DFT results

Compound, Symmetry, Case, Theory, Remark, Result
MoN, Pnma, "Hf solute, chemical potentials bounded by the elemental phases or spontaneous vacancy formation, competing compounds not considered", RPBE on r²SCAN geometries, "the same calculation in r2SCAN missed its lab check; the perfect host can distort, which makes this less sure; this route is in doubt", "equilibrium activation energy for diffusion by the Mo vacancy mechanism, relative to its most stable site (Mo-rich limit) 2.98 eV; Q (V_Mo mechanism, equilibrium, N-rich, from the most stable site) 2.54 eV"
Mo2C, Pbcn, "Fe solute, chemical potentials bounded by the elemental phases or spontaneous vacancy formation, competing compounds not considered", optB86b-vdW on r²SCAN geometries, the same calculation in r2SCAN missed its lab check, "equilibrium activation energy for diffusion by the Mo vacancy mechanism, relative to its most stable site (Mo-rich limit) 5.01 eV; Q (V_Mo mechanism, equilibrium, C-rich, from the most stable site) 4.73 eV"